Calculated properties

Mg2Zn3Al in R-3m, -0.8% biaxial strain in the (0001) plane
functional: PET-OMAD-S (machine-learned potential)
lowest zone-centre optic mode frequency (negative when imaginary): 64.91 cm⁻¹

Ga4Ge3P4Si in Cm
functional: GGA-PBEsol
remark: doubtful
electron effective mass: 0.19 m_0

Eu4SSe2Te in Cmmm
functional: r²SCAN
calculated energy band gap: 0.00 eV

AlHgInSe4 in I-4
functional: r²SCAN
remark: doubtful: it includes the strain energy of another functional's geometry
formation energy from the elements: -0.72 eV per atom

Ga2InN6Sc3 in P3m1
functional: BLYP
calculated smallest valence-to-conduction band gap at the same k-point: 1.053 eV

Hg3MoN4 in Pmn21
functional: PET-OMat-S (machine-learned potential)
remark: without LO-TO splitting
highest Γ-point phonon frequency: 787 cm⁻¹

Al2N7Sc2Y3 in R-3m
functional: PET-MAD-S 1.6 (machine-learned potential)
elastic stiffness c44: 125.8 GPa
ν_VRH: 0.240
speed of sound (longitudinal, polycrystalline): 8.036 km s⁻¹
S-wave velocity of the polycrystalline material: 4.702 km s⁻¹
θD from elastic constants: 681.1 K

AlBi2In in Pmmn, cell parameters taken from InAlSb2
functional: GGA-PBEsol
calculated energy band gap: 0.00 eV

AcAg2LaSe4 in P2/m
functional: GGA-PBEsol
S-wave velocity of the polycrystalline material: 1.448 km s⁻¹
θD from elastic constants: 165.7 K

SbO2At in Cmcm, +1% biaxial strain in the (001) plane
functional: r2SCAN+D3(BJ)
E_strained − E_unstrained: 2.523 meV per atom
mean biaxial stress (tension positive): 1.855 GPa

MgAl2Se4 in I-4
functional: r2SCAN+D3(BJ)
mean atomic volume: 25.0 A^3/atom

Ge5SSeTe3 in Cm, (001)-plane biaxial strain: +1%
functional: DFT-LDA
mean atomic volume: 24.0 A^3/atom

BiLiMg in R-3m
functional: PET-OMat-S (machine-learned potential)
mean atomic volume: 26.6 A^3/atom

LaPt2Sc in Amm2
functional: HSE
remark: without LO-TO splitting
highest Γ-point phonon frequency: 180 cm⁻¹

H6LaNaRu in F-43m
functional: LAK
calculated energy band gap: 2.79 eV

C5NbW4 in Amm2
functional: GGA-PBEsol
remark: without LO-TO splitting
highest Γ-point phonon frequency: 672 cm⁻¹

CaRh2GeP in I4mm
functional: r2SCAN+rVV10
electronic DOS in a window of about ±0.2 eV centered on the Fermi energy: 0.490 states/eV per atom

S2Se4Ti2W in Cm
functional: rVV10
formation energy from the elements: -0.89 eV per atom

AuNi2W in I-4m2
functional: EAM (force field)
remark: without LO-TO splitting
highest Γ-point phonon frequency: 234 cm⁻¹

Hg4SSe3 in Amm2, -3% strain applied along the [010] axis
functional: AM05
mean atomic volume: 28.7 A^3/atom

As3B2Ga2N in Cm
functional: r2SCAN-L
remark: doubtful: it includes the strain energy of another functional's geometry
formation energy from the elements: 0.08 eV per atom

Br6CsLiRbRh in P3m1, (11-20)-plane biaxial strain: -1.5%
functional: GGA-PBEsol
remark: without LO-TO splitting
highest Γ-point phonon frequency: 300 cm⁻¹

Ag2Sc3Zn in P4/mmm, cell parameters taken from Sc3Ni2Zn
functional: DFT-LDA
electronic DOS in a window of about ±0.2 eV centered on the Fermi energy: 0.832 states/eV per atom

GeNTi2 in R-3m
functional: rVV10
mean atomic volume: 13.5 A^3/atom